Simulation summary

the reaction Al(CH3)3* → Al(CH3)2* + CH3* on Al-terminated θ-CuAl2(001) precovered with 21.9 Cu per nm², 1.46 nm² cell | harmonic transition-state theory on optB88-vdW//rev-vdW-DF2 (remark: the same calculation in rev-vdW-DF2 missed its lab check on clean surfaces' barriers; the surface itself rearranges; the layer rearranges into a lower form than its reference; an adsorbed state may be short-lived; the layer has a lower arrangement that the search missed; the barrier may be too high, as the path starts above the reactants' lowest state; counts from the reactant's rearranged layer; the top may be too high, as its layer is in a higher form than the reactant's; the layer is metastable; the products may have a lower form, or attract) | log10 of the backward rate constant in s⁻¹ (300 °C, per site at unit coverages): 13.1
SiO2(101) (α-cristobalite, 4.9 NH2/nm²), band of the symmetric N-H stretch of hydrogen-bonded NH2 bonded to Si (one mode per cell) at the reacting site after the step N-H* + Hf(NEtMe)4 → N-Hf(NEtMe)3* + HNEtMe, simulation cell of 1.6 nm² | r²SCAN+rVV10 (remark: such values missed their lab check in r2SCAN+rVV10; one of several forms of this termination; the product may have lower forms) | harmonic wavenumber: 3412 cm-1 | harmonic wavenumber with D in place of H: 2470 cm-1
otherwise clean Si (001)-2×1 surface with −1.5% in-plane lattice strain, reaction Cl* + H* → HCl(g) (recombinative desorption) at the two atoms of one dimer (Si-Cl and Si-H), surface supercell of 2.29 nm² | HSE06-D3(BJ)//r²SCAN+rVV10 (remark: r2SCAN+rVV10 missed its lab check on barriers; no saddle was found) | activation barrier: 2.82 eV
CF2C(O)CC(CF3)O(a) → CF3C(O)CCO(a) + CF2(a) on the iridium (211) surface | optB88-vdW//rev-vdW-DF2 (remark: not checked against measurements) | reaction energy (each species adsorbed separately): -0.63 eV
baddeleyite (zirconium dioxide), Co incorporated on the Zr sublattice, overall spin moment 5 μB when the defect charge is 0, 4 μB when it is -1 | r2SCAN meta-GGA (remark: the spin is unsure) | mass-weighted displacement ΔQ between the charge states (0/-1): 1.55 amu^½ Å | largest displacement of an atom between the charge states (0/-1): 0.12 Å
gas-phase reaction Al(dmap)(CH3)2 → Al(CH3N(CH3)CHCH(CH3)O)(CH3) + CH4, dmap: 1-dimethylamino-2-propoxide | optB88-vdW//PBE0-D3(BJ) (remark: not checked against measurements) | reaction enthalpy at 298 K: 151.9 kJ/mol
Au_6 cluster on monolayer WSe2, most favorable adsorption geometry found, cluster unreacted with the surface | r²SCAN+rVV10 (remark: this method missed its lab check; the program warned about an electronic state) | energy to detach one atom as an isolated adatom: 2.46 eV
anatase TiO2 with 2 In for Ti and 2 Sb for Ti in 8 formula units, lowest arrangement found, stress-free, space group P2221, the ideal anatase cell's axes a ≤ b | DFT (PBEsol) (remark: the same calculation in PBEsol on the r2SCAN+rVV10 structure missed its lab check) | optical permittivity along a: 5.11 | optical permittivity along b: 5.11 | optical permittivity along c: 5.11
H-elimination step cyclo[CH2CH2CH2CHCH]* → cyclo[CH2CH2CHCHCH]* + H* on an W(110) slab | harmonic transition-state theory on RPBE//rev-vdW-DF2 | log10 of the forward rate constant in s⁻¹ (200 °C): 8.3 | log10 of the forward rate constant in s⁻¹ (300 °C): 9.1 | log10 of the forward rate constant in s⁻¹ (400 °C): 9.7 | log10 of the backward rate constant in s⁻¹ (300 °C, per site at unit coverages): 7.0 | log10 of the reaction probability per collision from the gas (300 °C): -2.7
single gas-phase pair of neutral W and Pb atoms, head-on impact, CM-frame energies, lowest electronic state obtained | scalar-relativistic CCSD(T) (remark: not checked against measurements; lacks spin-orbit coupling, which matters here) | distance of closest approach (at 30 eV): 1.582 Å | distance of closest approach (at 100 eV): 1.294 Å
amorphous InGaZnO4 quenched at 270 K/ps, Ga atom (neighbours O at 1.86, 1.90, 1.95 and 1.99 Å; H at 1.72 Å; nearest metal Ga at 3.00 Å; 1.72 Å from the defect) at an O vacancy holding two H (charge +2; as one H on metal and a hydroxyl; the missing O was bonded to 2 In and 2 Ga; nearest metals Ga at 1.8 Å, In at 2.0 Å, Ga at 2.4 Å, In at 2.6 Å and In at 3.7 Å) | r2SCAN meta-GGA (remark: not checked against measurements; a learned potential made the glass; without the cell's charged background, about 0.2 eV higher per unit of positive charge; with the core hole its sign may differ) | initial-state Ga 1s binding-energy shift (relative to its element's mean in the defect-free film): 0.59 eV | initial-state Ga 1s binding-energy shift (relative to the same atom without the defect): 0.52 eV
wurtzite GaN co-doped with Mg on 2.08% of cation sites and O on 2.08% of anion sites, unstressed, one Ga47MgN47O SQS, +P to −P along the lowest unconstrained path located, 48 f.u. switched | DFT (PBEsol) (remark: not checked against measurements) | switching barrier: 110.0 meV per formula unit
OH-terminated amorphous HfO2 (6.7 OH nm⁻²), tetrakis(tert-butoxo)hafnium adsorbed on a full inhibitor layer of ethanol (bound by EtOH + OH* → C2H5O* + H2O; 5.9 per nm²), in-plane cell area 1.19 nm², pressure of the gas 10 Pa | transition-state theory on r²SCAN+rVV10 (remark: not checked against measurements; crowded by its periodic images; one patch of a glass that a learned potential made; with estimated vibrations) | log10 of the equilibrium fractional coverage by the intact molecule, ignoring reactions (250 °C): -8.4
1T'-molybdenum ditelluride, geometry optimized at the r²SCAN level, axis convention b < a < c | HSE06 + Boltzmann transport with a constant mean free path (remark: the same calculation in r2SCAN missed its lab check; without dispersion, so weakly bound layers or chains may lie too far apart; its Fermi surface is small, so slight doping could change this greatly; so anisotropic that a polycrystal's value can lie far from the mean) | apparent carrier density from the size of the mean Hall coefficient at 295 K: 0.0758 ×10²² cm⁻³ | Hall mobility at 295 K per nm of mean free path: 4.04 cm²/(V s)
gaseous PH2F, name: fluorophosphine | PBE0-D3(BJ)//ωB97X-D3(BJ) | vertical ionization energy: 10.52 eV
the gas-phase dissociative ionization e⁻ + Te(OMe) → Te + OCH3⁺ (rearranged) + 2 e⁻ | ωB97M-V//ωB97X-D3(BJ) (remark: not checked against measurements) | thermochemical threshold energy at 0 K: 9.24 eV